With detailed balance with unit sticking on r²SCAN+rVV10//rev-vdW-DF2, we obtain for PH3* on Al-terminated NiAl(100) (remark: the same calculation in rev-vdW-DF2 missed its lab check on binding energies) a log10 of the rate constant for desorption in s⁻¹ at 200 °C of 5.8, a log10 of the rate constant for desorption in s⁻¹ at 300 °C of 7.4 and a log10 of the rate constant for desorption in s⁻¹ at 400 °C of 8.5.
Calculations on Al(CH3CH(CH2)CH3)2(Me-amd) adsorbed on Al/Cu-terminated η2-CuAl(001) (axes b < c < a) (Me-amd: N,N'-dimethylacetamidinate) with detailed balance with unit sticking on optB88-vdW//rev-vdW-DF2 (remark: the same calculation in rev-vdW-DF2 missed its lab check on binding energies; some starts fell apart, so it may be short-lived) yield a log10 of the rate constant for desorption in s⁻¹ at 200 °C of -1.7, a log10 of the rate constant for desorption in s⁻¹ at 300 °C of 2.5 and a log10 of the rate constant for desorption in s⁻¹ at 400 °C of 5.4.
With detailed balance with unit sticking on r²SCAN+rVV10//rev-vdW-DF2, we obtain for CH3Cl adsorbed on the Hf/N-terminated HfN(100) surface (remark: the same calculation in rev-vdW-DF2 missed its lab check on binding energies) a log10 of the rate constant for desorption in s⁻¹ at 200 °C of 8.1, a log10 of the rate constant for desorption in s⁻¹ at 300 °C of 9.2 and a log10 of the rate constant for desorption in s⁻¹ at 400 °C of 10.0.
Calculations on AlH3 adsorbate on D0₂₃-type ZrAl3(110), Al termination with detailed balance with unit sticking on rev-vdW-DF2 (remark: this method missed its lab check on binding energies) yield a log10 of the rate constant for desorption in s⁻¹ at 200 °C of -5.9, a log10 of the rate constant for desorption in s⁻¹ at 300 °C of -2.0 and a log10 of the rate constant for desorption in s⁻¹ at 400 °C of 0.7.
Calculations on the SiCl4 adsorbate on Ni(111) with detailed balance with unit sticking on rev-vdW-DF2 (remark: this method missed its lab check on binding energies) yield a log10 of the rate constant for desorption in s⁻¹ at 200 °C of 11.6, a log10 of the rate constant for desorption in s⁻¹ at 300 °C of 12.2 and a log10 of the rate constant for desorption in s⁻¹ at 400 °C of 12.6.
With detailed balance with unit sticking on optB88-vdW//rev-vdW-DF2, we obtain for Al(C2H5)Cl2 adsorbed on the Al/Ru-terminated RuAl(110) surface (remark: the same calculation in rev-vdW-DF2 missed its lab check on binding energies) a log10 of the rate constant for desorption in s⁻¹ at 200 °C of -6.4, a log10 of the rate constant for desorption in s⁻¹ at 300 °C of -2.2 and a log10 of the rate constant for desorption in s⁻¹ at 400 °C of 0.8.
Calculations on cyclo[CH(SiCl3)CHCHCHCH](ads) on HfSi(210) (Si-terminated, axis convention b < c < a) with detailed balance with unit sticking on optB88-vdW//rev-vdW-DF2 (remark: the same calculation in rev-vdW-DF2 missed its lab check on binding energies) yield a log10 of the rate constant for desorption in s⁻¹ at 200 °C of 4.7, a log10 of the rate constant for desorption in s⁻¹ at 300 °C of 6.9 and a log10 of the rate constant for desorption in s⁻¹ at 400 °C of 8.4.
With detailed balance with unit sticking on r²SCAN+rVV10//rev-vdW-DF2, we obtain for Al(iPr-amd)(CH3)2 adsorbed on Al/Cu-terminated θ-CuAl2(101) (iPr-amd: N,N'-diisopropylacetamidinate) (remark: the same calculation in rev-vdW-DF2 missed its lab check on binding energies) a log10 of the rate constant for desorption in s⁻¹ at 200 °C of 8.7, a log10 of the rate constant for desorption in s⁻¹ at 300 °C of 10.6 and a log10 of the rate constant for desorption in s⁻¹ at 400 °C of 12.0.
With detailed balance with unit sticking on RPBE//rev-vdW-DF2, we obtain for AlF3 adsorbed on Rh(100) (remark: the same calculation in rev-vdW-DF2 missed its lab check on binding energies) a log10 of the rate constant for desorption in s⁻¹ at 200 °C of 9.2, a log10 of the rate constant for desorption in s⁻¹ at 300 °C of 10.3 and a log10 of the rate constant for desorption in s⁻¹ at 400 °C of 11.0.
With detailed balance with unit sticking on RPBE//rev-vdW-DF2, we obtain for the SiH2(CH3)2 adsorbate on W(110) (remark: the same calculation in rev-vdW-DF2 missed its lab check on binding energies) a log10 of the rate constant for desorption in s⁻¹ at 200 °C of 2.3, a log10 of the rate constant for desorption in s⁻¹ at 300 °C of 4.9 and a log10 of the rate constant for desorption in s⁻¹ at 400 °C of 6.6.
Calculations on CH2CHNH2* on Al-terminated Ni2Al3(10-11) with detailed balance with unit sticking on RPBE//rev-vdW-DF2 (remark: the same calculation in rev-vdW-DF2 missed its lab check on binding energies) yield a log10 of the rate constant for desorption in s⁻¹ at 200 °C of 2.7, a log10 of the rate constant for desorption in s⁻¹ at 300 °C of 5.4 and a log10 of the rate constant for desorption in s⁻¹ at 400 °C of 7.3.
With detailed balance with unit sticking on r²SCAN+rVV10//rev-vdW-DF2, we obtain for SiBr3CH3* on Si-terminated ZrSi2(021) (c < a < b) (remark: the same calculation in rev-vdW-DF2 missed its lab check on binding energies) a log10 of the rate constant for desorption in s⁻¹ at 200 °C of 12.0, a log10 of the rate constant for desorption in s⁻¹ at 300 °C of 12.8 and a log10 of the rate constant for desorption in s⁻¹ at 400 °C of 13.3.